DFT results

At the r2SCAN level, interstitial Ge at the perfect screw dislocation in Ge in Fd-3m (Burgers vector 1/2⟨110⟩, line along ⟨110⟩, core structure: glide set, reconstructed with a double period, one defect per 16.1 Å of line) (remark: this method missed its lab check in Si; the clean dislocation would itself be charged; the clean core has a lower form) shows a binding energy to the dislocation in charge state 0 (positive = attractive) of 2.56 eV.

At the transition-state theory on ωB97M-V//r2SCAN+rVV10 level, the reaction O-Mn(iPr-amd)* + N2H4 → O-Mn(NHNH2)* + HiPr-amd (co-reactant's ligand exchange; following O-H* + Mn(iPr-amd)2 → O-Mn(iPr-amd)* + HiPr-amd; the grafted Mn is bonded to one O and one OH of the surface; iPr-amd = N,N'-diisopropylacetamidinato) on α-cristobalite SiO2(101) surface with a single-silanol density of 4.9 nm⁻² (surface supercell of 1.63 nm²) (remark: r2SCAN+rVV10 missed its lab check on barriers; a barrierless path may exist; a lower path may exist; the products lie above the transition state) shows a log10 r (r in s⁻¹ per free site), from the gas phase at 1 Torr and 200 °C of 3.6, a log10 r (r in s⁻¹ per free site), from the gas phase at 1 Torr and 300 °C of 3.1, a log10 r (r in s⁻¹ per free site), from the gas phase at 1 Torr and 400 °C of 2.8, a log10(k/s⁻¹) from the adsorbed state at 100 °C of 2.5, a log10(k/s⁻¹) from the adsorbed state at 200 °C of 4.7 and a log10(k/s⁻¹) from the adsorbed state at 300 °C of 6.1.